First-principles data

When a surface Ru atom (bonded to H, 6 Al and 4 Ru; level with the adsorbate-free surface's top heavy atom; one of 2 alike) beside intact adsorbed Al(NMe2)3 on bare (110) face of RuAl (at a coverage of 1.00/nm²) is calculated with r2SCAN ΔSCF on r2SCAN+rVV10 geometries (remark: its lab check passed, but had no case like this), the ruthenium 3d5/2 core-electron binding energy shift (ΔCEBE) from the same level in the substrate is -0.07 eV, the Ru 3d5/2 CLS in the initial-state approximation, relative to the substrate peak is 0.03 eV and the screening component of the substrate-referenced ruthenium 3d5/2 binding-energy shift is -0.10 eV.